PBEsol on rescaled r2SCAN geometries (VASP) gives Zr substituting for Au at the (111) coherent twin boundary in Au (Fm-3m, #225) (remark: not checked against measurements) an E_seg at the site nearest the fault plane, negative for binding of 0.042 eV and a segregation energy at the lowest-energy site near the fault (negative = bound) of -0.001 eV.

RPBE on rescaled r2SCAN geometries (VASP) gives S substituting for Ag at the (111) coherent twin boundary in Ag (Fm-3m, #225) (remark: not checked against measurements) an E_seg at the site nearest the fault plane, negative for binding of -0.014 eV.

BEEF-vdW on rescaled rev-vdW-DF2 geometries gives nitrogen incorporated at one Sc lattice site 2.6 Å beneath the ScSi(010) surface (Sc-terminated) (axis convention c < a < b, N does not stay on the substitutional site) (remark: the same calculation in rev-vdW-DF2 missed its lab check on pure metals; reference state: run without spin, though it may be magnetic; reference state: metastable, as the impurity lies lower away from the site) an E_segr from a like site at 4.8 Å depth to this site (negative if exothermic) of -0.29 eV.

HSE06 on r2SCAN geometries (VASP) gives interstitial He at the (4,1) stacking fault on the (0001) plane of SiC (P6_3mc, #186) (4H polytype, Zhdanov notation read towards the Si face, charge state 0) (remark: not checked against measurements) a segregation energy at the lowest site near the fault centre, negative if bound of -0.009 eV.

PBEsol on r2SCAN geometries gives Os substituting for Ru at the (10-11) coherent twin boundary in Ru (P6_3/mmc, #194) (remark: not checked against measurements) a segregation energy E_seg at the fault-plane site with the smaller atomic volume, negative if segregation is favourable of 0.030 eV.

DFT (r2SCAN) gives ruthenium on the titanium sublattice at the γ_us configuration for (10-10) slip by 1/3[-12-10] in Ti (P6_3/mmc, #194) (remark: not checked against measurements; a lower structure may be missing; this method probably overstates the magnetism) an E_seg at the site nearest the fault plane, negative for binding of -0.373 eV and a segregation energy at the lowest-energy site near the fault (negative = bound) of -0.656 eV.

PBEsol on rescaled r2SCAN geometries (VASP) gives C substituting for P at the (110) antiphase boundary in GaP (F-43m, #216) (after shear displacement parallel to the boundary plane, starting from the ideal structure, defect charge q = -1) (remark: not checked against measurements; the reference site may not be converged) an E_seg at the site nearest the fault plane, negative for binding of -0.090 eV and a segregation energy to the near-fault site favored by r2SCAN, though not by this method, with negative values indicating binding of -0.077 eV.

RPBE on r2SCAN geometries gives substitutional Mg on the Hf site at the coherent (111) twin boundary with the mirror plane on the cation layer in HfN (Fm-3m, #225) (remark: not checked against measurements) an E_seg at the site nearest the fault plane, negative for binding of 0.947 eV and a segregation energy at the lowest-energy site near the fault (negative = bound) of -0.025 eV.